Simulation summary

PET-OMat-S (machine-learned potential) run on PtBaP6 (C2/m, #12) finished: formation energy from the elements = -0.49 eV per atom
MACE-MPA-0 (machine-learned potential) run on Al5CuRu4 (P4/mmm, #123) finished: minimum optical phonon frequency ω_min at the Γ point (imaginary modes negative) = 74.47 cm^-1
v2-sregTM run on GaAu2Fe (Fm-3m, #225) (remark: not the ground state) finished: net magnetization = 0.75 μ_B/atom
HSE06 run on Cu3AsTe4 (Pm, #6) finished: DOS near EF (about ±0.2 eV) = 0.375 states/eV per atom
EV93 run on HfTiRh6In4 (Amm2), +2% biaxial strain in the (001) plane finished: DOS near EF (about ±0.4 eV) = 0.462 states/eV per atom
r2SCAN0 run on Bi2FeF8 (C2/m, #12), under biaxial strain of +0.5% in the (001) plane finished: net magnetization = 0.36 μ_B/atom
PET-OMat-S (machine-learned potential) run on PdCo4Fe3 (Pm, #6) finished: formation energy from the elements = 0.03 eV per atom
rVV10 run on C10H10O4Te2 (P-1, #2), at p = 0.5 GPa finished: calculated VBM–CBM gap = 2.06 eV
Stillinger-Weber (force field) run on Hg3CdS2Te2 (R3m, #160) finished: minimum optical phonon frequency ω_min at the Γ point (imaginary modes negative) = 32.26 cm^-1
HISS run on TiHfSi (P4/nmm, #129) finished: calculated VBM–CBM gap = 0.00 eV
r2SCAN run on Zn3LiKO4 (Cm, #8), under biaxial strain of +1.5% in the (001) plane finished: calculated VBM–CBM gap = 2.17 eV
r2SCAN+D3(BJ) run on Bi3Cd4Rb (P4/mmm, #123) finished: calculated VBM–CBM gap = 0.00 eV
PBEsol run on ZnBi2PbO6 (R3) finished: formation energy from the elements = -1.17 eV per atom
r2SCAN+rVV10 run on C4H6N6Se3 (C2/c, #15) finished: reciprocal of the direction-averaged inverse hole effective mass = 1.997 m_e
MS-B86bl run on AuZrP2 (P4/nmm) finished: DOS near EF (about ±0.2 eV) = 0.353 states/eV per atom
SCAN+rVV10 run on IrZrLiSi (F-43m, #216) finished: reciprocal of the direction-averaged inverse hole effective mass = 0.625 m_e